Calculated properties

1. orthorhombic HfZr₆Zn₅ (Immm): r2SCAN zz component of the Hf electric-field-gradient tensor in its principal axis system 3.32 ×10²¹ V/m², Hf-site field-gradient asymmetry parameter 0.92, magnitude of the Hf quadrupole coupling constant 271 MHz, highest NQR transition frequency for Hf 52.8 MHz